DFT results

We ran HSE06 hybrid DFT on BiGd4O4Cl (No. 65) and found that its calculated minimum direct band gap is 2.39 eV.
We ran HSE06 hybrid DFT on Li4RbF5 (No. 216) and found that its calculated band gap is 7.5 eV.